We ran r2SCAN+rVV10 on La6Sb2AsTe3 in C2/m and found that its mean Bader basin volume (La) is 24.4 Å³, its mean Bader basin volume (Sb) is 43.3 Å³, its mean Bader basin volume (As) is 37.1 Å³ and its mean Bader basin volume (Te) is 43.6 Å³.
When AsPS3 in Ima2 is calculated with r2SCAN+rVV10, the mean Bader basin volume (As) is 22.1 Å³, the mean Bader basin volume (P) is 12.3 Å³ and the mean Bader basin volume (S) is 33.1 Å³.
We ran DFT-r2SCAN on La12Ni5Zn in Immm and found that its mean Bader basin volume (La) is 29.5 Å³, its mean Bader basin volume (Ni) is 23.7 Å³ and its mean Bader basin volume (Zn) is 37.9 Å³.
We ran r2SCAN+rVV10 on C14H12N2O4 in P-1 and found that its mean Bader basin volume (C) is 9.3 Å³, its mean Bader basin volume (H) is 5.0 Å³, its mean Bader basin volume (O) is 17.1 Å³ and its mean Bader basin volume (N) is 14.1 Å³.
When Li8HfO6 in R-3 is calculated with DFT-r2SCAN, the mean Bader basin volume (Li) is 2.9 Å³, the mean Bader basin volume (Hf) is 9.9 Å³ and the mean Bader basin volume (O) is 16.4 Å³.
When Ba2GeBi5 in I4mm is calculated with r2SCAN+rVV10, the mean Bader basin volume (Ba) is 29.1 Å³, the mean Bader basin volume (Ge) is 30.4 Å³ and the mean Bader basin volume (Bi) is 38.5 Å³.
We ran DFT-r2SCAN on ScV4Ru5 in P4/mmm and found that its mean Bader basin volume (Sc) is 9.7 Å³, its mean Bader basin volume (V) is 9.4 Å³ and its mean Bader basin volume (Ru) is 18.5 Å³.
We ran DFT-r2SCAN on Y5PdS4 in C2/m and found that its mean Bader basin volume (Y) is 15.4 Å³, its mean Bader basin volume (Pd) is 32.2 Å³ and its mean Bader basin volume (S) is 27.3 Å³.
We ran DFT-r2SCAN on Ba4TiIr2O10 in Cmc2_1 and found that its mean Bader basin volume (Ba) is 22.8 Å³, its mean Bader basin volume (Ti) is 7.0 Å³, its mean Bader basin volume (Ir) is 11.6 Å³ and its mean Bader basin volume (O) is 13.1 Å³.
We ran DFT-r2SCAN on Yb-123 (Ba2YbCu3O7) and found that its mean Bader basin volume (Ba) is 21.7 Å³, its mean Bader basin volume (Yb) is 11.8 Å³, its mean Bader basin volume (Cu) is 10.3 Å³ and its mean Bader basin volume (O) is 12.0 Å³.
When Pd3Pt2Ag in P4/mmm is calculated with DFT-r2SCAN, the mean Bader basin volume (Pd) is 14.7 Å³, the mean Bader basin volume (Pt) is 16.3 Å³ and the mean Bader basin volume (Ag) is 15.5 Å³.
When Ti2VFe in P4/mmm is calculated with DFT-r2SCAN, the mean Bader basin volume (Ti) is 11.0 Å³, the mean Bader basin volume (V) is 17.1 Å³ and the mean Bader basin volume (Fe) is 18.2 Å³.
When TaFeAl in Imma is calculated with DFT-r2SCAN, the mean Bader basin volume (Ta) is 16.9 Å³, the mean Bader basin volume (Fe) is 17.6 Å³ and the mean Bader basin volume (Al) is 8.4 Å³.
We ran DFT-r2SCAN on Au8Zn3In2 in Cmmm and found that its mean Bader basin volume (Au) is 22.1 Å³, its mean Bader basin volume (Zn) is 11.5 Å³ and its mean Bader basin volume (In) is 18.9 Å³.
When Nb3Ni2Pt3 in Immm is calculated with DFT-r2SCAN, the mean Bader basin volume (Nb) is 12.9 Å³, the mean Bader basin volume (Ni) is 11.8 Å³ and the mean Bader basin volume (Pt) is 18.7 Å³.
When Ca2LaIn9 in P4/mmm is calculated with DFT-r2SCAN, the mean Bader basin volume (Ca) is 14.5 Å³, the mean Bader basin volume (La) is 23.8 Å³ and the mean Bader basin volume (In) is 29.0 Å³.
We ran DFT-r2SCAN on Y8CN3S3 in R-3m and found that its mean Bader basin volume (Y) is 16.1 Å³, its mean Bader basin volume (C) is 19.8 Å³, its mean Bader basin volume (N) is 17.4 Å³ and its mean Bader basin volume (S) is 26.0 Å³.
When Ba2Sn8Sb in P-1 is calculated with DFT-r2SCAN, the mean Bader basin volume (Ba) is 28.1 Å³, the mean Bader basin volume (Sn) is 31.5 Å³ and the mean Bader basin volume (Sb) is 33.5 Å³.
When Eu4Os6O19 in I23 is calculated with DFT-r2SCAN, the mean Bader basin volume (Eu) is 17.2 Å³, the mean Bader basin volume (Os) is 10.4 Å³ and the mean Bader basin volume (O) is 12.6 Å³.
We ran r2SCAN+rVV10 on Sn5GeCl12 in C2/m and found that its mean Bader basin volume (Sn) is 22.6 Å³, its mean Bader basin volume (Ge) is 16.8 Å³ and its mean Bader basin volume (Cl) is 31.8 Å³.
We ran DFT-r2SCAN on YAuSnS3 in Pnma and found that its mean Bader basin volume (Y) is 14.6 Å³, its mean Bader basin volume (Au) is 26.0 Å³, its mean Bader basin volume (Sn) is 22.1 Å³ and its mean Bader basin volume (S) is 28.1 Å³.
We ran r2SCAN+rVV10 on ZnAl2Se4 in Pm and found that its mean Bader basin volume (Zn) is 14.4 Å³, its mean Bader basin volume (Al) is 6.4 Å³ and its mean Bader basin volume (Se) is 35.0 Å³.
When ScMg2Ru in Immm is calculated with DFT-r2SCAN, the mean Bader basin volume (Sc) is 12.7 Å³, the mean Bader basin volume (Mg) is 7.5 Å³ and the mean Bader basin volume (Ru) is 45.8 Å³.
We ran DFT-r2SCAN on GaSb3(PO4)6 in R3 and found that its mean Bader basin volume (Ga) is 6.5 Å³, its mean Bader basin volume (Sb) is 8.4 Å³, its mean Bader basin volume (P) is 2.7 Å³ and its mean Bader basin volume (O) is 15.6 Å³.